Simulation summary

## the reaction CH3CHC(O)CHCHCCH* → CH2CHC(O)CHCHCCH* + H* on Mo(110)
rev-vdW-DF2 results
C-H distance in the transition state (breaking bond): 1.50 Å
magnitude of the transition state's imaginary frequency (rigid slab): 978 cm-1
net Bader charge on the adsorbate in the transition state: -2.39 e
zero-point correction to the forward barrier: -0.10 eV

## *CH3OH → *CH2OH + *H on C54-TiSi2(111) (Si-terminated)
rev-vdW-DF2 results
C-H distance in the transition state (breaking bond): 1.67 Å
magnitude of the transition state's imaginary frequency (rigid slab): 656 cm-1
net Bader charge on the adsorbate in the transition state: -0.69 e
zero-point correction to the forward barrier: -0.17 eV

## CH3C(CH2)CHC(CH3)CH2O* dissociation to CH3C(CH)CHC(CH3)CH2O* + H* at the (0001) surface of ruthenium
rev-vdW-DF2 results
C-H distance in the transition state (breaking bond): 1.55 Å
magnitude of the transition state's imaginary frequency (rigid slab): 850 cm-1
net Bader charge on the adsorbate in the transition state: -1.04 e
zero-point correction to the forward barrier: -0.13 eV

## CHCHCHC* dissociation to CCHCHC* + H* at the (211) surface of rhodium
rev-vdW-DF2 results
C-H distance in the transition state (breaking bond): 1.59 Å
magnitude of the transition state's imaginary frequency (rigid slab): 791 cm-1
net Bader charge on the adsorbate in the transition state: -0.60 e
zero-point correction to the forward barrier: -0.15 eV

## reaction Ir(EtCp)(cod)* → Ir(cyclo[CCH2CH2CHCHCH2CH2CH])(EtCp)* + H* on Ir(111) precovered with 0.6 (EtCp) per nm², 1.61 nm² cell, cod: 1,5-cyclooctadiene
rev-vdW-DF2 results
C-H distance in the transition state (breaking bond): 1.68 Å
magnitude of the transition state's imaginary frequency (rigid slab): 835 cm-1
net Bader charge on the adsorbate in the transition state: 0.11 e
zero-point correction to the forward barrier: -0.16 eV

## the reaction CH3CH2CH2CH* → CH3CH2CH2C* + H* on Si-terminated CoSi2(111)
rev-vdW-DF2 results
C-H distance in the transition state (breaking bond): 1.59 Å
magnitude of the transition state's imaginary frequency (rigid slab): 767 cm-1
net Bader charge on the adsorbate in the transition state: -0.91 e
zero-point correction to the forward barrier: -0.16 eV

## the reaction CH3CCH* → CH3CC* + H* on Ni(111)
rev-vdW-DF2 results
C-H distance in the transition state (breaking bond): 1.75 Å
magnitude of the transition state's imaginary frequency (rigid slab): 785 cm-1
net Bader charge on the adsorbate in the transition state: -0.56 e
zero-point correction to the forward barrier: -0.14 eV

## dissociation of CH3C(CH)CH3* into CH3C(CH)CH2* and H* on Si-terminated hexagonal MoSi2(10-11)
rev-vdW-DF2 results
remark: the barrier may be too low, as DFT didn't follow the whole path
C-H distance in the transition state (breaking bond): 1.73 Å
magnitude of the transition state's imaginary frequency (rigid slab): 513 cm-1
net Bader charge on the adsorbate in the transition state: -1.26 e
zero-point correction to the forward barrier: -0.19 eV

## reaction Ru(C6H6)* → Ru(cyclo[CCHCHCHCHCH])* + H* on Al-terminated RuAl(100)
rev-vdW-DF2 results
C-H distance in the transition state (breaking bond): 1.75 Å
magnitude of the transition state's imaginary frequency (rigid slab): 1208 cm-1
net Bader charge on the adsorbate in the transition state: -2.33 e
zero-point correction to the forward barrier: -0.23 eV

## CH3NH2* → CH2NH2* + H* on Al/Ni-terminated NiAl(110)
rev-vdW-DF2 results
C-H distance in the transition state (breaking bond): 1.54 Å
magnitude of the transition state's imaginary frequency (rigid slab): 1027 cm-1
net Bader charge on the adsorbate in the transition state: -0.40 e
zero-point correction to the forward barrier: -0.17 eV

## the reaction CH3CN* + O* → CH2CN* + OH* on Cu(111)
rev-vdW-DF2 results
C-H distance in the transition state (breaking bond): 1.58 Å
H-O distance in the transition state (forming bond): 1.11 Å
magnitude of the transition state's imaginary frequency (rigid slab): 240 cm-1
net Bader charge on the adsorbate in the transition state: -1.07 e
zero-point correction to the forward barrier: -0.13 eV

## CH3C(CH2)CH3* dissociation to CH3C(CH)CH3* and H* on the Mo/N termination of β-Mo2N(001)
rev-vdW-DF2 results
C-H distance in the transition state (breaking bond): 1.60 Å
magnitude of the transition state's imaginary frequency (rigid slab): 787 cm-1
net Bader charge on the adsorbate in the transition state: -0.83 e
zero-point correction to the forward barrier: -0.16 eV

## the reaction CH3CH(CH2)NC(CH3)O* + O* → CH3CH(CH)NC(CH3)O* + OH* on Co(0001)
rev-vdW-DF2 results
C-H distance in the transition state (breaking bond): 1.49 Å
H-O distance in the transition state (forming bond): 1.25 Å
magnitude of the transition state's imaginary frequency (rigid slab): 1558 cm-1
net Bader charge on the adsorbate in the transition state: -1.63 e
zero-point correction to the forward barrier: -0.14 eV

## the reaction CH2CN* → CHCN* + H* on N/Ti-terminated TiN(100)
rev-vdW-DF2 results
C-H distance in the transition state (breaking bond): 1.53 Å
magnitude of the transition state's imaginary frequency (rigid slab): 1129 cm-1
net Bader charge on the adsorbate in the transition state: -0.70 e
zero-point correction to the forward barrier: -0.14 eV

## dissociation of adsorbed C2H5 into C2H4* and H* on Si-terminated NiSi2(111)
rev-vdW-DF2 results
C-H distance in the transition state (breaking bond): 1.99 Å
magnitude of the transition state's imaginary frequency (rigid slab): 441 cm-1
net Bader charge on the adsorbate in the transition state: -0.68 e
zero-point correction to the forward barrier: -0.18 eV

## dissociation of adsorbed CH2CH into C2H2* and H* on Si-terminated Mo3Si(110)
rev-vdW-DF2 results
C-H distance in the transition state (breaking bond): 1.72 Å
magnitude of the transition state's imaginary frequency (rigid slab): 738 cm-1
net Bader charge on the adsorbate in the transition state: -1.35 e
zero-point correction to the forward barrier: -0.17 eV

## CHNCHC* → CCHNC* + H* on Co/Si-terminated CoSi(100)
rev-vdW-DF2 results
C-H distance in the transition state (breaking bond): 1.65 Å
magnitude of the transition state's imaginary frequency (rigid slab): 602 cm-1
net Bader charge on the adsorbate in the transition state: -1.88 e
zero-point correction to the forward barrier: -0.17 eV

## reaction cyclo[CH2CH2CH2CH2CH2CH2]* → cyclo[CH2CH2CH2CH2CH2CH]* + H* on Al-terminated γ-TiAl(110)
rev-vdW-DF2 results
C-H distance in the transition state (breaking bond): 1.64 Å
magnitude of the transition state's imaginary frequency (rigid slab): 1279 cm-1
net Bader charge on the adsorbate in the transition state: -0.76 e
zero-point correction to the forward barrier: -0.20 eV

## CH2C* → CHC* + H* on Al/Sc-terminated Al3Sc(111)
rev-vdW-DF2 results
C-H distance in the transition state (breaking bond): 1.57 Å
magnitude of the transition state's imaginary frequency (rigid slab): 841 cm-1
net Bader charge on the adsorbate in the transition state: -1.91 e
zero-point correction to the forward barrier: -0.18 eV

## CH2NH* → CHNH* + H* on Al/Rh-terminated RhAl(110)
rev-vdW-DF2 results
C-H distance in the transition state (breaking bond): 1.56 Å
magnitude of the transition state's imaginary frequency (rigid slab): 734 cm-1
net Bader charge on the adsorbate in the transition state: -0.69 e
zero-point correction to the forward barrier: -0.13 eV

## reaction Cu(dmap)2* → Cu(CH3N(CH3)CH2C(CH3)O)(dmap)* + H* on Al-terminated θ-CuAl2(001), dmap: 1-dimethylamino-2-propoxide
rev-vdW-DF2 results
remark: the barrier may be too low, as DFT didn't follow the whole path
C-H distance in the transition state (breaking bond): 1.97 Å
magnitude of the transition state's imaginary frequency (rigid slab): 310 cm-1
net Bader charge on the adsorbate in the transition state: -2.86 e
zero-point correction to the forward barrier: -0.23 eV